Simulation summary

AlH(CH3)2F adsorbed on Al-terminated RuAl(100); optB88-vdW//rev-vdW-DF2 (remark: the same calculation in rev-vdW-DF2 missed its lab check); formation energy w.r.t. Al(s) + CH4(g) + HF(g) + H2(g): -2.78 eV
gaseous IrF3(OH), name: trifluoro(hydroxo)iridium; B2GP-PLYP-D3(BJ)//ωB97X-D3(BJ) (remark: not checked against measurements); vertical electron affinity: 3.47 eV; AEA: 3.78 eV; vertical detachment energy of the anion: 4.12 eV